Calculated properties

Q: What does optB88-vdW//rev-vdW-DF2 give for the reaction Rh(acac)(cod)* → Rh(cod)* + acac* on Rh(111) precovered with 5.7 CO per nm² (1.57 nm² cell, acac: acetylacetonate, cod: 1,5-cyclooctadiene) (remark: the same calculation in rev-vdW-DF2 missed its lab check on clean surfaces' barriers; DFT didn't follow the whole path)?
A: The energy barrier for the surface reaction from the adsorbed initial state is 0.40 eV and the apparent activation barrier, referenced to the gas-phase reactant is -2.73 eV.